According to r²SCAN, a neutral V<sub>Al</sub> center (site 2 of 3) in monoclinic GaAl<sub>3</sub>O<sub>6</sub> (space group Cm) (30-atom supercell) has a total spin magnetic moment of the cell of 3 Bohr magnetons and a largest local magnetic moment (spin contribution) of 0.529 Bohr magnetons.
At the SCAN level, a neutral H<sub>i</sub> center in α-lithium aluminium oxide (28-atom supercell) shows a total spin magnetic moment of the cell of 1 Bohr magnetons and a largest local magnetic moment (spin contribution) of 0.341 Bohr magnetons.